In (Cmcm) by SevenNet-l3i5 (machine-learned potential) (remark: doubtful: it relaxed to a cell whose proportions differ from the given one's by over 8%) => energy relative to the I4/mmm structure 2.37 meV/atom
Rh3Pt (Pm-3m) by HISS (remark: doubtful: it includes the strain energy of another functional's geometry) => energy relative to the I4/mmm structure -4.01 meV/atom
RbCuS (Cmcm) by MS-PBEl => energy relative to the I4/mmm structure -23.67 meV/atom
RuAl2 (Fddd) by rSCAN (remark: doubtful: it includes the strain energy of another functional's geometry) => energy relative to the I4/mmm structure -24.54 meV/atom
BaMg2Sb2 (P-3m1) by TPSSh (remark: doubtful: it includes the strain energy of another functional's geometry) => energy relative to the I4/mmm structure -30.06 meV/atom
Ta2Ru (P-3m1) by SevenNet-l3i5 (machine-learned potential) => energy relative to the I4/mmm structure 82.40 meV/atom
RhPtAl2 (Fm-3m) by WC (remark: doubtful: it includes the strain energy of another functional's geometry) => energy relative to the I4/mmm structure 28.45 meV/atom
cubic TiAl3 by HSE06 (remark: doubtful: it includes the strain energy of another functional's geometry) => energy relative to the I4/mmm structure 29.77 meV/atom
RuIr3 (Pmmm) by HSE06 (remark: doubtful: it includes the strain energy of another functional's geometry) => energy relative to the I4/mmm structure 3.35 meV/atom
Cu3Si (Pm-3m) by WC (remark: doubtful: it includes the strain energy of another functional's geometry) => energy relative to the I4/mmm structure 3.50 meV/atom